Relaxed structures from a DFT study of CF3C(O)2CHC(CF3)O adsorbed on Rh(100)

They can include metastable forms and reference structures, such as a clean host or a free molecule. Learned potentials proposed many of the starting structures, and made any amorphous part.

A slab (C5F6HO3Rh125), relaxed in rev-vdW-DF2 with the first 75 atoms held:
140
Lattice="13.4753 0 0 0 13.4753 0 0 0 25" pbc="T T F"
Rh 0 0 6
Rh 2.695 0 6
Rh 5.39 0 6
Rh 8.085 0 6
Rh 10.78 0 6
Rh 0 2.695 6
Rh 2.695 2.695 6
Rh 5.39 2.695 6
Rh 8.085 2.695 6
Rh 10.78 2.695 6
Rh 0 5.39 6
Rh 2.695 5.39 6
Rh 5.39 5.39 6
Rh 8.085 5.39 6
Rh 10.78 5.39 6
Rh 0 8.085 6
Rh 2.695 8.085 6
Rh 5.39 8.085 6
Rh 8.085 8.085 6
Rh 10.78 8.085 6
Rh 0 10.78 6
Rh 2.695 10.78 6
Rh 5.39 10.78 6
Rh 8.085 10.78 6
Rh 10.78 10.78 6
Rh 1.348 1.348 7.906
Rh 4.043 1.348 7.906
Rh 6.738 1.348 7.906
Rh 9.433 1.348 7.906
Rh 12.128 1.348 7.906
Rh 1.348 4.043 7.906
Rh 4.043 4.043 7.906
Rh 6.738 4.043 7.906
Rh 9.433 4.043 7.906
Rh 12.128 4.043 7.906
Rh 1.348 6.738 7.906
Rh 4.043 6.738 7.906
Rh 6.738 6.738 7.906
Rh 9.433 6.738 7.906
Rh 12.128 6.738 7.906
Rh 1.348 9.433 7.906
Rh 4.043 9.433 7.906
Rh 6.738 9.433 7.906
Rh 9.433 9.433 7.906
Rh 12.128 9.433 7.906
Rh 1.348 12.128 7.906
Rh 4.043 12.128 7.906
Rh 6.738 12.128 7.906
Rh 9.433 12.128 7.906
Rh 12.128 12.128 7.906
Rh 0 0 9.811
Rh 2.695 0 9.811
Rh 5.39 0 9.811
Rh 8.085 0 9.811
Rh 10.78 0 9.811
Rh 0 2.695 9.811
Rh 2.695 2.695 9.811
Rh 5.39 2.695 9.811
Rh 8.085 2.695 9.811
Rh 10.78 2.695 9.811
Rh 0 5.39 9.811
Rh 2.695 5.39 9.811
Rh 5.39 5.39 9.811
Rh 8.085 5.39 9.811
Rh 10.78 5.39 9.811
Rh 0 8.085 9.811
Rh 2.695 8.085 9.811
Rh 5.39 8.085 9.811
Rh 8.085 8.085 9.811
Rh 10.78 8.085 9.811
Rh 0 10.78 9.811
Rh 2.695 10.78 9.811
Rh 5.39 10.78 9.811
Rh 8.085 10.78 9.811
Rh 10.78 10.78 9.811
Rh 1.353 1.345 11.725
Rh 6.742 1.338 11.725
Rh 12.132 1.344 11.724
Rh 9.442 1.352 11.715
Rh 1.342 4.044 11.713
Rh 4.038 4.04 11.72
Rh 9.427 4.045 11.725
Rh 12.123 4.045 11.725
Rh 1.341 6.745 11.715
Rh 4.042 6.738 11.717
Rh 6.744 6.725 11.719
Rh 9.434 6.734 11.726
Rh 12.125 6.739 11.729
Rh 1.361 9.448 11.728
Rh 6.736 9.438 11.724
Rh 9.435 9.427 11.719
Rh 12.128 9.433 11.723
Rh 1.373 12.141 11.748
Rh 4.042 12.132 11.738
Rh 9.438 12.122 11.718
Rh 12.134 12.132 11.723
Rh 4.046 1.336 11.753
Rh 6.714 4.017 11.754
Rh 4.057 9.442 11.752
Rh 6.713 12.131 11.779
Rh 8.143 0.008 13.536
Rh 2.645 2.73 13.528
Rh 13.459 2.699 13.545
Rh 2.688 5.407 13.541
Rh 5.403 8.045 13.536
Rh 2.68 8.066 13.541
Rh 8.117 10.758 13.542
Rh 13.459 10.782 13.545
Rh 0.001 0.009 13.557
Rh 10.793 0 13.555
Rh 5.499 0.058 13.649
Rh 5.373 2.744 13.629
Rh 8.101 2.696 13.553
Rh 10.78 2.693 13.552
Rh 0.003 5.392 13.55
Rh 5.383 5.39 13.55
Rh 8.083 5.387 13.556
Rh 10.778 5.388 13.554
Rh 8.092 8.073 13.553
Rh 10.78 8.087 13.553
Rh 13.473 8.088 13.552
Rh 2.59 10.781 13.618
Rh 10.787 10.781 13.551
Rh 2.67 0.025 13.741
Rh 5.456 10.65 13.703
O 4.878 1.346 15.236
O 3.889 10.657 15.211
O 5.587 12.143 15.186
C 3.631 0.911 15.552
C 3.31 12.98 15.677
C 4.344 11.87 15.796
F 3.026 3.153 16.215
H 2.425 12.767 16.288
C 2.916 1.837 16.548
F 1.6 1.549 16.665
C 4.647 11.56 17.295
F 5.528 10.551 17.415
F 3.474 1.702 17.771
F 3.513 11.209 17.944
F 5.16 12.65 17.903

A slab (C5F6HO3Rh125), relaxed in rev-vdW-DF2 with the first 75 atoms held:
140
Lattice="13.4753 0 0 0 13.4753 0 0 0 25" pbc="T T F"
Rh 0 0 6
Rh 2.695 0 6
Rh 5.39 0 6
Rh 8.085 0 6
Rh 10.78 0 6
Rh 0 2.695 6
Rh 2.695 2.695 6
Rh 5.39 2.695 6
Rh 8.085 2.695 6
Rh 10.78 2.695 6
Rh 0 5.39 6
Rh 2.695 5.39 6
Rh 5.39 5.39 6
Rh 8.085 5.39 6
Rh 10.78 5.39 6
Rh 0 8.085 6
Rh 2.695 8.085 6
Rh 5.39 8.085 6
Rh 8.085 8.085 6
Rh 10.78 8.085 6
Rh 0 10.78 6
Rh 2.695 10.78 6
Rh 5.39 10.78 6
Rh 8.085 10.78 6
Rh 10.78 10.78 6
Rh 1.348 1.348 7.906
Rh 4.043 1.348 7.906
Rh 6.738 1.348 7.906
Rh 9.433 1.348 7.906
Rh 12.128 1.348 7.906
Rh 1.348 4.043 7.906
Rh 4.043 4.043 7.906
Rh 6.738 4.043 7.906
Rh 9.433 4.043 7.906
Rh 12.128 4.043 7.906
Rh 1.348 6.738 7.906
Rh 4.043 6.738 7.906
Rh 6.738 6.738 7.906
Rh 9.433 6.738 7.906
Rh 12.128 6.738 7.906
Rh 1.348 9.433 7.906
Rh 4.043 9.433 7.906
Rh 6.738 9.433 7.906
Rh 9.433 9.433 7.906
Rh 12.128 9.433 7.906
Rh 1.348 12.128 7.906
Rh 4.043 12.128 7.906
Rh 6.738 12.128 7.906
Rh 9.433 12.128 7.906
Rh 12.128 12.128 7.906
Rh 0 0 9.811
Rh 2.695 0 9.811
Rh 5.39 0 9.811
Rh 8.085 0 9.811
Rh 10.78 0 9.811
Rh 0 2.695 9.811
Rh 2.695 2.695 9.811
Rh 5.39 2.695 9.811
Rh 8.085 2.695 9.811
Rh 10.78 2.695 9.811
Rh 0 5.39 9.811
Rh 2.695 5.39 9.811
Rh 5.39 5.39 9.811
Rh 8.085 5.39 9.811
Rh 10.78 5.39 9.811
Rh 0 8.085 9.811
Rh 2.695 8.085 9.811
Rh 5.39 8.085 9.811
Rh 8.085 8.085 9.811
Rh 10.78 8.085 9.811
Rh 0 10.78 9.811
Rh 2.695 10.78 9.811
Rh 5.39 10.78 9.811
Rh 8.085 10.78 9.811
Rh 10.78 10.78 9.811
Rh 1.344 1.34 11.718
Rh 4.047 1.345 11.72
Rh 9.431 1.348 11.727
Rh 12.123 1.347 11.72
Rh 6.74 1.352 11.723
Rh 1.364 4.047 11.747
Rh 4.028 4.048 11.748
Rh 9.427 4.039 11.721
Rh 12.142 4.051 11.736
Rh 1.351 6.733 11.733
Rh 4.035 6.733 11.738
Rh 6.736 6.739 11.724
Rh 9.434 6.738 11.72
Rh 12.142 6.746 11.747
Rh 4.052 9.443 11.717
Rh 6.736 9.433 11.728
Rh 9.434 9.436 11.721
Rh 12.137 9.426 11.74
Rh 1.347 12.122 11.723
Rh 4.043 12.132 11.721
Rh 6.739 12.129 11.727
Rh 9.432 12.13 11.728
Rh 12.127 12.125 11.725
Rh 6.713 4.061 11.75
Rh 1.351 9.407 11.762
Rh 2.696 2.653 13.543
Rh 13.464 2.669 13.544
Rh 10.765 5.383 13.546
Rh 5.394 8.102 13.548
Rh 8.096 8.09 13.549
Rh 2.703 10.796 13.546
Rh 5.389 0 13.556
Rh 8.083 0.002 13.554
Rh 10.782 0.001 13.553
Rh 5.393 2.675 13.555
Rh 8.085 2.697 13.555
Rh 10.775 2.694 13.554
Rh 5.443 5.394 13.623
Rh 8.093 5.393 13.551
Rh 13.394 5.353 13.604
Rh 2.718 8.138 13.629
Rh 10.757 8.092 13.553
Rh 13.456 8.112 13.634
Rh 5.392 10.795 13.552
Rh 8.086 10.778 13.555
Rh 10.776 10.784 13.555
Rh 13.471 10.798 13.553
Rh 0.001 13.472 13.553
Rh 2.695 13.468 13.555
Rh 2.687 5.314 13.688
O 1.248 5.601 15.158
O 4.102 5.839 15.225
C 3.875 7.122 15.554
O 0.158 7.625 15.555
C 2.535 7.665 15.647
C 1.246 6.853 15.866
H 2.479 8.604 16.211
F 6.168 7.312 16.3
C 4.894 7.69 16.561
F 4.857 9.043 16.612
C 1.104 6.438 17.37
F 13.42 5.792 17.587
F 2.119 5.624 17.736
F 4.596 7.23 17.798
F 1.138 7.528 18.17

A slab (C5F6HO3Rh125), relaxed in rev-vdW-DF2 with the first 75 atoms held:
140
Lattice="13.4753 0 0 0 13.4753 0 0 0 25" pbc="T T F"
Rh 0 0 6
Rh 2.695 0 6
Rh 5.39 0 6
Rh 8.085 0 6
Rh 10.78 0 6
Rh 0 2.695 6
Rh 2.695 2.695 6
Rh 5.39 2.695 6
Rh 8.085 2.695 6
Rh 10.78 2.695 6
Rh 0 5.39 6
Rh 2.695 5.39 6
Rh 5.39 5.39 6
Rh 8.085 5.39 6
Rh 10.78 5.39 6
Rh 0 8.085 6
Rh 2.695 8.085 6
Rh 5.39 8.085 6
Rh 8.085 8.085 6
Rh 10.78 8.085 6
Rh 0 10.78 6
Rh 2.695 10.78 6
Rh 5.39 10.78 6
Rh 8.085 10.78 6
Rh 10.78 10.78 6
Rh 1.348 1.348 7.906
Rh 4.043 1.348 7.906
Rh 6.738 1.348 7.906
Rh 9.433 1.348 7.906
Rh 12.128 1.348 7.906
Rh 1.348 4.043 7.906
Rh 4.043 4.043 7.906
Rh 6.738 4.043 7.906
Rh 9.433 4.043 7.906
Rh 12.128 4.043 7.906
Rh 1.348 6.738 7.906
Rh 4.043 6.738 7.906
Rh 6.738 6.738 7.906
Rh 9.433 6.738 7.906
Rh 12.128 6.738 7.906
Rh 1.348 9.433 7.906
Rh 4.043 9.433 7.906
Rh 6.738 9.433 7.906
Rh 9.433 9.433 7.906
Rh 12.128 9.433 7.906
Rh 1.348 12.128 7.906
Rh 4.043 12.128 7.906
Rh 6.738 12.128 7.906
Rh 9.433 12.128 7.906
Rh 12.128 12.128 7.906
Rh 0 0 9.811
Rh 2.695 0 9.811
Rh 5.39 0 9.811
Rh 8.085 0 9.811
Rh 10.78 0 9.811
Rh 0 2.695 9.811
Rh 2.695 2.695 9.811
Rh 5.39 2.695 9.811
Rh 8.085 2.695 9.811
Rh 10.78 2.695 9.811
Rh 0 5.39 9.811
Rh 2.695 5.39 9.811
Rh 5.39 5.39 9.811
Rh 8.085 5.39 9.811
Rh 10.78 5.39 9.811
Rh 0 8.085 9.811
Rh 2.695 8.085 9.811
Rh 5.39 8.085 9.811
Rh 8.085 8.085 9.811
Rh 10.78 8.085 9.811
Rh 0 10.78 9.811
Rh 2.695 10.78 9.811
Rh 5.39 10.78 9.811
Rh 8.085 10.78 9.811
Rh 10.78 10.78 9.811
Rh 9.427 1.347 11.723
Rh 12.121 1.344 11.718
Rh 1.352 1.364 11.747
Rh 4.038 1.351 11.733
Rh 1.353 4.028 11.749
Rh 4.038 4.035 11.739
Rh 9.437 4.043 11.721
Rh 12.126 4.047 11.72
Rh 6.747 4.052 11.718
Rh 1.366 6.713 11.75
Rh 4.044 6.736 11.725
Rh 6.738 6.736 11.727
Rh 9.434 6.74 11.727
Rh 12.132 6.74 11.723
Rh 1.344 9.427 11.721
Rh 4.043 9.434 11.72
Rh 6.741 9.434 11.721
Rh 9.435 9.432 11.728
Rh 12.128 9.431 11.727
Rh 1.356 12.142 11.736
Rh 4.051 12.142 11.747
Rh 6.731 12.137 11.74
Rh 9.43 12.127 11.725
Rh 12.127 12.123 11.719
Rh 6.712 1.351 11.762
Rh 8.101 2.703 13.546
Rh 13.434 2.696 13.543
Rh 5.409 5.395 13.547
Rh 5.395 8.096 13.549
Rh 2.688 10.766 13.546
Rh 13.449 13.464 13.544
Rh 10.777 0.001 13.553
Rh 5.444 2.72 13.632
Rh 10.773 2.695 13.555
Rh 2.699 5.444 13.623
Rh 8.101 5.392 13.551
Rh 10.78 5.389 13.555
Rh 13.456 5.393 13.554
Rh 0.002 8.085 13.555
Rh 2.698 8.094 13.551
Rh 8.084 8.086 13.555
Rh 10.783 8.083 13.554
Rh 5.397 10.757 13.553
Rh 8.089 10.776 13.555
Rh 10.782 10.782 13.553
Rh 13.474 10.775 13.554
Rh 2.657 13.393 13.604
Rh 5.417 13.455 13.634
Rh 8.103 13.471 13.553
Rh 2.619 2.687 13.687
O 2.907 1.247 15.159
O 3.141 4.101 15.227
O 4.932 0.158 15.554
C 4.423 3.875 15.559
C 4.968 2.537 15.651
C 4.158 1.244 15.866
H 5.908 2.483 16.212
F 4.614 6.169 16.296
C 4.991 4.896 16.563
F 6.343 4.858 16.618
C 3.744 1.1 17.371
F 3.093 13.418 17.584
F 2.936 2.117 17.741
F 4.528 4.602 17.801
F 4.836 1.125 18.169

A slab (C5F6HO3Rh125), relaxed in rev-vdW-DF2 with the first 75 atoms held:
140
Lattice="13.4753 0 0 0 13.4753 0 0 0 25" pbc="T T F"
Rh 0 0 6
Rh 2.695 0 6
Rh 5.39 0 6
Rh 8.085 0 6
Rh 10.78 0 6
Rh 0 2.695 6
Rh 2.695 2.695 6
Rh 5.39 2.695 6
Rh 8.085 2.695 6
Rh 10.78 2.695 6
Rh 0 5.39 6
Rh 2.695 5.39 6
Rh 5.39 5.39 6
Rh 8.085 5.39 6
Rh 10.78 5.39 6
Rh 0 8.085 6
Rh 2.695 8.085 6
Rh 5.39 8.085 6
Rh 8.085 8.085 6
Rh 10.78 8.085 6
Rh 0 10.78 6
Rh 2.695 10.78 6
Rh 5.39 10.78 6
Rh 8.085 10.78 6
Rh 10.78 10.78 6
Rh 1.348 1.348 7.906
Rh 4.043 1.348 7.906
Rh 6.738 1.348 7.906
Rh 9.433 1.348 7.906
Rh 12.128 1.348 7.906
Rh 1.348 4.043 7.906
Rh 4.043 4.043 7.906
Rh 6.738 4.043 7.906
Rh 9.433 4.043 7.906
Rh 12.128 4.043 7.906
Rh 1.348 6.738 7.906
Rh 4.043 6.738 7.906
Rh 6.738 6.738 7.906
Rh 9.433 6.738 7.906
Rh 12.128 6.738 7.906
Rh 1.348 9.433 7.906
Rh 4.043 9.433 7.906
Rh 6.738 9.433 7.906
Rh 9.433 9.433 7.906
Rh 12.128 9.433 7.906
Rh 1.348 12.128 7.906
Rh 4.043 12.128 7.906
Rh 6.738 12.128 7.906
Rh 9.433 12.128 7.906
Rh 12.128 12.128 7.906
Rh 0 0 9.811
Rh 2.695 0 9.811
Rh 5.39 0 9.811
Rh 8.085 0 9.811
Rh 10.78 0 9.811
Rh 0 2.695 9.811
Rh 2.695 2.695 9.811
Rh 5.39 2.695 9.811
Rh 8.085 2.695 9.811
Rh 10.78 2.695 9.811
Rh 0 5.39 9.811
Rh 2.695 5.39 9.811
Rh 5.39 5.39 9.811
Rh 8.085 5.39 9.811
Rh 10.78 5.39 9.811
Rh 0 8.085 9.811
Rh 2.695 8.085 9.811
Rh 5.39 8.085 9.811
Rh 8.085 8.085 9.811
Rh 10.78 8.085 9.811
Rh 0 10.78 9.811
Rh 2.695 10.78 9.811
Rh 5.39 10.78 9.811
Rh 8.085 10.78 9.811
Rh 10.78 10.78 9.811
Rh 1.338 1.339 11.743
Rh 12.136 1.337 11.735
Rh 4.049 1.355 11.724
Rh 6.747 1.352 11.72
Rh 9.437 1.351 11.718
Rh 4.03 4.035 11.747
Rh 6.738 4.046 11.724
Rh 9.435 4.047 11.724
Rh 12.133 4.041 11.724
Rh 1.348 6.736 11.722
Rh 4.042 6.745 11.723
Rh 6.739 6.741 11.725
Rh 9.432 6.737 11.729
Rh 12.125 6.736 11.721
Rh 6.73 9.434 11.726
Rh 9.429 9.426 11.719
Rh 12.133 9.438 11.73
Rh 1.346 12.127 11.723
Rh 6.735 12.129 11.719
Rh 9.43 12.124 11.72
Rh 12.124 12.128 11.728
Rh 1.366 4.029 11.754
Rh 1.353 9.453 11.751
Rh 4.025 9.455 11.752
Rh 4.023 12.136 11.756
Rh 8.097 0 13.548
Rh 10.764 0.005 13.541
Rh 5.425 2.716 13.547
Rh 13.46 2.703 13.547
Rh 13.471 8.066 13.546
Rh 10.755 10.768 13.539
Rh 5.43 13.47 13.537
Rh 13.444 0.015 13.619
Rh 8.101 2.693 13.552
Rh 10.779 2.697 13.554
Rh -0.001 5.394 13.554
Rh 2.697 5.415 13.561
Rh 5.392 5.405 13.552
Rh 8.085 5.39 13.554
Rh 10.786 5.388 13.554
Rh 2.697 8.073 13.56
Rh 5.39 8.085 13.554
Rh 8.084 8.089 13.554
Rh 10.778 8.08 13.554
Rh 13.434 10.686 13.611
Rh 2.699 10.803 13.65
Rh 5.405 10.775 13.556
Rh 8.08 10.783 13.553
Rh 2.76 0.042 13.676
Rh 2.717 2.718 13.65
O 0.058 12.03 15.142
C 1.743 0.099 15.564
O 2.977 2.142 15.576
O 2.201 11.146 15.558
H 0.9 0.796 15.705
C 3.005 0.806 15.684
C 1.328 12.132 15.879
F 5.342 0.938 16.189
C 4.166 0.351 16.578
F 4.372 12.5 16.589
C 0.913 11.938 17.373
F 0.332 10.739 17.562
F 0.031 12.898 17.748
F 3.936 0.755 17.845
F 1.985 12.025 18.185
